{"formula": "Ag2ZnSiO4", "sg": "Pc, No. 7", "xc": "r²SCAN", "stiffness matrix element C11 [GPa]": 149, "stiffness matrix element C12 [GPa]": 99.7, "stiffness matrix element C13 [GPa]": 111, "stiffness matrix element C22 [GPa]": 117, "stiffness matrix element C23 [GPa]": 94.9, "stiffness matrix element C33 [GPa]": 170}
{"formula": "Ba5B4O10F2", "sg": "C2/c, No. 15", "xc": "r²SCAN", "stiffness matrix element C44 [GPa]": 27.7, "stiffness matrix element C55 [GPa]": 32.1, "stiffness matrix element C66 [GPa]": 22.1, "stiffness matrix element C15 [GPa]": 1.6, "stiffness matrix element C25 [GPa]": 0.2, "stiffness matrix element C35 [GPa]": 7.2}
{"formula": "Sr6Y2Al4O15", "sg": "C2, No. 5", "xc": "r²SCAN", "stiffness matrix element C46 [GPa]": 3.7}
{"formula": "Sc2Te", "sg": "Immm, No. 71", "xc": "r²SCAN", "stiffness matrix element C11 [GPa]": 128, "stiffness matrix element C12 [GPa]": 25.4, "stiffness matrix element C13 [GPa]": 46.4, "stiffness matrix element C22 [GPa]": 137, "stiffness matrix element C23 [GPa]": 39.9, "stiffness matrix element C33 [GPa]": 127}
{"formula": "RuOBr2", "sg": "Immm, No. 71", "xc": "r2SCAN+rVV10", "stiffness matrix element C44 [GPa]": 25.0, "stiffness matrix element C55 [GPa]": 11.2, "stiffness matrix element C66 [GPa]": 28.0}
{"formula": "C8H12CdN8O4", "sg": "P21/c, No. 14", "xc": "r2SCAN+rVV10", "stiffness matrix element C44 [GPa]": 11.1, "stiffness matrix element C55 [GPa]": 30.4, "stiffness matrix element C66 [GPa]": 7.0, "stiffness matrix element C15 [GPa]": -18.2, "stiffness matrix element C25 [GPa]": -3.6, "stiffness matrix element C35 [GPa]": -47.7}
{"formula": "LaPt2Al5", "sg": "Immm, No. 71", "xc": "r²SCAN", "stiffness matrix element C44 [GPa]": 52.3, "stiffness matrix element C55 [GPa]": 61.3, "stiffness matrix element C66 [GPa]": 74.6}
{"formula": "Li2C2O2N8·4H2O", "sg": "P-1, No. 2", "xc": "r2SCAN+rVV10", "stiffness matrix element C45 [GPa]": -12.6, "stiffness matrix element C46 [GPa]": 2.4, "stiffness matrix element C56 [GPa]": 2.6}
{"formula": "C8H10Cd2N4O10S", "sg": "P-1, No. 2", "xc": "r2SCAN+rVV10", "stiffness matrix element C44 [GPa]": 14.3, "stiffness matrix element C55 [GPa]": 10.4, "stiffness matrix element C66 [GPa]": 4.7, "stiffness matrix element C14 [GPa]": -8.4, "stiffness matrix element C15 [GPa]": 0.4, "stiffness matrix element C16 [GPa]": 0.0}
{"formula": "Sr2ScTaO6", "sg": "P21/c", "xc": "r²SCAN", "stiffness matrix element C11 [GPa]": 283, "stiffness matrix element C12 [GPa]": 109, "stiffness matrix element C13 [GPa]": 113, "stiffness matrix element C22 [GPa]": 284, "stiffness matrix element C23 [GPa]": 90.9, "stiffness matrix element C33 [GPa]": 290}
{"formula": "PrCuS2", "sg": "P21/c", "xc": "r²SCAN", "stiffness matrix element C46 [GPa]": -5.1}
{"formula": "Ni3V2O8", "sg": "Cmce, No. 64", "xc": "r2SCAN+U", "stiffness matrix element C44 [GPa]": 64.5, "stiffness matrix element C55 [GPa]": 75.6, "stiffness matrix element C66 [GPa]": 68.9}
{"formula": "Y6C2O2N", "sg": "C2/m, No. 12", "xc": "r²SCAN", "stiffness matrix element C44 [GPa]": 74.9, "stiffness matrix element C55 [GPa]": 78.6, "stiffness matrix element C66 [GPa]": 90.7, "stiffness matrix element C15 [GPa]": 6.0, "stiffness matrix element C25 [GPa]": -8.3, "stiffness matrix element C35 [GPa]": -0.3}
{"formula": "CaY2Se4", "sg": "P2/m, No. 10", "xc": "r2SCAN+rVV10", "stiffness matrix element C44 [GPa]": 29.7, "stiffness matrix element C55 [GPa]": 35.4, "stiffness matrix element C66 [GPa]": 35.5, "stiffness matrix element C15 [GPa]": -14.1, "stiffness matrix element C25 [GPa]": 7.5, "stiffness matrix element C35 [GPa]": -3.5}
{"formula": "CsFe2F6", "sg": "Pnma, No. 62", "xc": "r2SCAN+U", "stiffness matrix element C11 [GPa]": 65.6, "stiffness matrix element C12 [GPa]": 22.0, "stiffness matrix element C13 [GPa]": 16.4, "stiffness matrix element C22 [GPa]": 107, "stiffness matrix element C23 [GPa]": 29.4, "stiffness matrix element C33 [GPa]": 70.8}
{"formula": "Sc6ZnTe2", "sg": "P-62m, No. 189", "xc": "r²SCAN", "stiffness matrix element C11 [GPa]": 141, "stiffness matrix element C12 [GPa]": 51.5, "stiffness matrix element C13 [GPa]": 45.4, "stiffness matrix element C33 [GPa]": 105, "stiffness matrix element C44 [GPa]": 59.8}